A S–vacancy defect pair (S(O)–Vac(Si)) in quartz (silicon dioxide) in P3221, #154 (charge 0, C1 symmetry, local vibrational mode: the highest of 2, mostly of atoms other than the defect's S, in a phonon gap) was studied in r2SCAN meta-GGA (remark: the defect's name may not fit its relaxed structure), where its normalised kinetic energy distribution (KED) weight of the O atom contributing more to the mode out of 2 nearby equals 0.30, its fractional contribution to the mode's kinetic energy from the larger contributor of 2 oxygen atoms 1.61 Å from the defect's sulfur equals 0.18, its kinetic energy fraction of the mode localized on a Si atom near the defect equals 0.14, its mode kinetic energy fraction on O at 1.61 Å from the defect S atom (lower value of 2 such neighbors) equals 0.13, its mode kinetic energy fraction on the defect S equals 0.04 and its fraction of the mode's kinetic energy on a nearby O atom (smaller contribution of 2 such atoms) equals 0.02.
Within r2SCAN meta-GGA, Al on Y's site next to N on O's site in cubic Y2O3 in Ia-3 (charge +2, C1 symmetry, local vibrational mode: the 3rd highest of 5, shared by the defect's Al and N) is found to have a mode kinetic energy fraction on the defect N of 0.33, a mode kinetic energy fraction on the defect Al of 0.24, a normalized kinetic energy distribution (KED) weight in the mode for a neighboring O atom 1.78 Å away from the defect's Al of 0.15, a fractional contribution to the mode's kinetic energy from the larger contributor of 2 oxygen atoms 1.81 Å from the defect's aluminum of 0.11, a mode kinetic energy fraction on O at 1.81 Å from the defect Al atom (lower value of 2 such neighbors) of 0.06 and a displacement angle θ relative to ⟨111⟩ (defect N) of 7 deg.
Within r2SCAN meta-GGA, N on P's site next to P on In's site in zinc-blende InP in F-43m (charge 0, C3v symmetry, local vibrational mode: the 3rd highest of 7 found about its light atoms) (remark: further local modes may be missing) is found to have a mode kinetic energy fraction on the defect P of 0.27, a highest proportion of the mode's vibrational kinetic energy localised on any one of the 3 P neighbours 2.28 Å from the P of the defect of 0.23, a mode kinetic energy fraction on the 2nd largest contributor of the 3 P neighbors 2.28 Å from the defect's P of 0.22, a 3rd largest fractional contribution to the kinetic energy of the mode among the 3 phosphorus atoms 2.28 Å from the defect's phosphorus atom of 0.18 and a displacement angle θ relative to ⟨111⟩ (defect P) of 5 deg.
Within r2SCAN meta-GGA, As on Si's site next to interstitial N in 4H-SiC in P63mc (4H polytype, charge +1, C1 symmetry, local vibrational mode: the 2nd highest of 4) is found to have a mode kinetic energy fraction on the defect N of 0.62, a fractional contribution to the mode kinetic energy from a C neighbour 1.35 Å away from the N of the defect of 0.12, a fractional contribution to the mode kinetic energy from a Si neighbour 1.70 Å away from the N of the defect of 0.10, a fractional contribution to the mode kinetic energy from a Si neighbour 1.72 Å away from the N of the defect of 0.06, a kinetic energy fraction of the mode localized on a Si atom near the defect of 0.02 and a polar angle θ of the displacement relative to c (defect N) of 38 deg.
Within r2SCAN meta-GGA, a Hf–H defect pair (Hf(Al)–H(i)) in θ-aluminum oxide in C2/m, #12 (charge -1, Cs symmetry, local vibrational mode: the 3rd highest of 3) is found to have a mode kinetic energy fraction on the defect H of 0.97.
Within r2SCAN meta-GGA, a Be–F defect pair (Be(Ga)–F(N)) in hexagonal gallium(III) nitride (charge -1, C1 but nearly Cs symmetry, local vibrational mode: the highest of 4) (remark: may lie within the host's longitudinal optical band) is found to have a fractional contribution to the mode's kinetic energy from the larger contributor of 2 nitrogen atoms 1.75 Å from the defect's beryllium of 0.26, a mode kinetic energy fraction on N at 1.75 Å from the defect Be atom (lower value of 2 such neighbors) of 0.21, a mode kinetic energy fraction on the defect Be of 0.18 and a normalized kinetic energy distribution (KED) weight in the mode for a neighboring N atom 1.83 Å away from the defect's Be of 0.05.
Within r2SCAN meta-GGA, F on O's site next to Si on Hf's site in HfO2 in Pca21 (charge +1, at a 3-fold site of O, C1 symmetry, local vibrational mode: the 2nd highest of 3, mainly a stretch of O-Si) is found to have a normalized kinetic energy distribution (KED) weight in the mode for a neighboring O atom 1.63 Å away from the defect's Si of 0.47, a mode kinetic energy fraction on the defect Si of 0.37 and a normalized kinetic energy distribution (KED) weight in the mode for a neighboring O atom 1.64 Å away from the defect's Si of 0.11.
A N–vacancy defect pair (N(O)–Vac(La)) in hexagonal lanthana in P-3m1, #164 (charge +1, at a 4-fold site of O, C1 symmetry, local vibrational mode: the 3rd highest of 3) was studied in r2SCAN meta-GGA, where its normalized kinetic energy distribution (KED) weight in the mode for a neighboring O atom 1.38 Å away from the defect's N equals 0.48, its normalized kinetic energy distribution (KED) weight in the mode for a neighboring O atom 1.36 Å away from the defect's N equals 0.39 and its mode kinetic energy fraction on the defect N equals 0.12.
A Mg–S defect pair (Mg(Ga)–S(O)) in beta-gallium(III) oxide in C2/m, #12 (charge +3, at a 6-fold site of Ga and a 3-fold site of O, C1 symmetry, local vibrational mode: the highest of 2, mainly a stretch of O-S) was studied in r2SCAN meta-GGA (remark: may lie within the host's longitudinal optical band), where its fractional contribution to the mode's kinetic energy from the larger contributor of 2 oxygen atoms 1.60 Å from the defect's sulfur equals 0.53, its mode kinetic energy fraction on the defect S equals 0.29 and its mode kinetic energy fraction on O at 1.60 Å from the defect S atom (lower value of 2 such neighbors) equals 0.09.
A vacancy–H defect pair (Vac(Cd)–H(i)) in sphalerite-type cadmium telluride (charge -1, C3v symmetry, local vibrational mode: the 2nd highest of 2, a bend or wag of H across its bond to Te, 2-fold degenerate) was studied in r2SCAN meta-GGA, where its mode kinetic energy fraction on the defect H equals 0.98.
An O–O defect pair (O(As)–O(As)) in zinc-blende aluminum arsenide in F-43m, #216 (charge +2, C2v symmetry, local vibrational mode: the 9th highest of 10 found about its light atoms, in a phonon gap) was studied in r2SCAN meta-GGA (remark: further local modes may be missing), where its normalized kinetic energy distribution (KED) weight in the mode for a neighboring Al atom 1.90 Å away from the defect's O equals 0.27, its kinetic energy distribution (KED) fraction for one of the two O atoms in the defect equals 0.07, its mode kinetic energy fraction on the second of the defect's two O atoms equals 0.07, its kinetic energy fraction of the mode localized on an As atom near the defect equals 0.04, its highest single-atom kinetic energy fraction of the mode among 4 Al neighbors at 1.94 Å from the defect O atom equals 0.03 and its fraction of the mode's kinetic energy on an Al atom 1.94 Å from the defect's O (2nd largest fraction among 4 such atoms) equals 0.03.
Within r2SCAN meta-GGA, an Al–H defect pair (Al(Ge)–H(i)) in rutile germania in P42/mnm, #136 (charge 0, C1 symmetry, local vibrational mode: the 4th highest of 4, in a phonon gap) (remark: may lie within the host's longitudinal optical band) is found to have a mode kinetic energy fraction on the defect Al of 0.22, a normalized kinetic energy distribution (KED) weight in the mode for a neighboring O atom 0.98 Å away from the defect's H of 0.11, a kinetic energy fraction of the mode localized on a Ge atom near the defect of 0.07, a normalized kinetic energy distribution (KED) weight in the mode for a neighboring O atom 1.83 Å away from the defect's Al of 0.06, a normalized kinetic energy distribution (KED) weight in the mode for a neighboring O atom 1.87 Å away from the defect's Al of 0.06 and a normalized kinetic energy distribution (KED) weight in the mode for a neighboring O atom 1.93 Å away from the defect's Al of 0.03.
A B–F defect pair (B(Mg)–F(O)) in rock-salt magnesia (charge 0, Cs symmetry, local vibrational mode: the highest of 2) was studied in r2SCAN meta-GGA, where its mode kinetic energy fraction on the defect B equals 0.69, its fractional contribution to the mode's kinetic energy from the larger contributor of 2 oxygen atoms 1.47 Å from the defect's boron equals 0.15, its mode kinetic energy fraction on O at 1.47 Å from the defect B atom (lower value of 2 such neighbors) equals 0.13 and its displacement angle θ relative to ⟨111⟩ (defect B) equals 14 deg.
Within r2SCAN meta-GGA, an Al–vacancy defect pair (Al(Si)–Vac(O)) in hafnon (hafnium orthosilicate) (charge 0, Cs symmetry, local vibrational mode: the 2nd highest of 2, mainly a stretch of O-Al, in a phonon gap) is found to have a highest single-atom kinetic energy fraction of the mode among 3 O neighbors at 1.72 Å from the defect Al atom of 0.54, a mode kinetic energy fraction on the defect Al of 0.13, a fraction of the mode's kinetic energy on an O atom 1.72 Å from the defect's Al (2nd largest fraction among 3 such atoms) of 0.08 and a proportion of the vibrational mode's kinetic energy carried by an O neighbour 1.72 Å away from the Al of the defect (3rd greatest share of 3 such neighbours) of 0.07.
Within r2SCAN meta-GGA, an O–O defect pair (O(Se)–O(Se)) in 2H-tungsten diselenide (2H polytype, at the measured lattice, charge 0, D3h symmetry, local vibrational mode: the 4th highest of 4, shared by the defect's O and O, 2-fold degenerate) is found to have a kinetic energy distribution (KED) fraction for one of the two O atoms in the defect of 0.50 and a mode kinetic energy fraction on the second of the defect's two O atoms of 0.48.
O on As's site in zinc-blende GaAs in F-43m (charge +1, C3v symmetry, local vibrational mode: the highest of 2, 2-fold degenerate) was studied in r2SCAN meta-GGA, where its mode kinetic energy fraction on the defect O equals 0.92, its largest single-atom fractional contribution to the mode kinetic energy among the 3 Ga neighbors 2.02 Å away from the O of the defect equals 0.02, its squared amplitude of the normalized mass-weighted eigenvector on a Ga atom 2.02 Å from the defect O, 2nd largest of 3 such values equals 0.02 and its fraction of the mode's kinetic energy on a Ga atom 2.02 Å from the defect's O atom (3rd largest fraction among 3 such atoms) equals 0.02.